First-principles data

Compound  Symmetry  Case  experimental value  Functional  Result
RbCl2F  P4/mmm  -  -  B3LYP  softest optical mode frequency at q = 0 (negative if unstable) 57.45 1/cm
yttrium zirconium arsenide (YZrAs2)  R-3m  -  -  HSE06  softest optical mode frequency at q = 0 (negative if unstable) 137.2 1/cm
ordered Sc0.4In0.2Al0.4N  R-3m  -  -  PET-OMAD-S (machine-learned potential)  softest optical mode frequency at q = 0 (negative if unstable) 100.9 1/cm; lattice thermal conductivity at 300 K, averaged over x, y and z 10.21 W m-1 K-1; κL perpendicular to c at 300 K 11.96 W m-1 K-1; κL along the c axis at 300 K 6.735 W m-1 K-1; isotopically pure lattice thermal conductivity κ_pure at 300 K, averaged over x, y and z 10.22 W m-1 K-1
4H-SiC  P63mc  -1% biaxial strain in the (11-20) plane  unstrained SiC (4H, P63mc): thermal conductivity = 4.9 W/(cm K) (298 K, high purity), thermal conductivity = 471 W/(m K) (single crystal, in the basal plane, 300 K, semi-insulating), thermal conductivity = 345 W/(m K) (single crystal, along c, 300 K, semi-insulating)  PBEsol  softest optical mode frequency at q = 0 (negative if unstable) 186.6 1/cm; lattice thermal conductivity at 300 K, averaged over x, y and z 460.9 W m-1 K-1; κL perpendicular to c at 300 K 492.8 W m-1 K-1; κL along the c axis at 300 K 396.9 W m-1 K-1; isotopically pure lattice thermal conductivity κ_pure at 300 K, averaged over x, y and z 522.2 W m-1 K-1